Simulation summary

| crystal | symmetry | system | functional | remark | formation energy (charge +4, Fermi level at VBM) [eV] | formation energy (charge +3, Fermi level at VBM) [eV] | formation energy (charge +1, Fermi level at VBM) [eV] | formation energy (charge -1, Fermi level at VBM) [eV] | formation energy (charge -2, Fermi level at VBM) [eV] |
|---|---|---|---|---|---|---|---|---|---|
| polar orthorhombic HfO2 | Pca2_1, orthorhombic | substitutional C on the O site, 4a position, first shell 4 Hf + 3 O at mean distance 2.33 Å, under the most favourable growth conditions, chemical potentials vs the elements: C 0 eV, O -4.59 eV | r²SCAN with HSE06 band edges | not checked against measurements | -6.38 | -3.77 | 1.71 | 7.54 | 10.63 |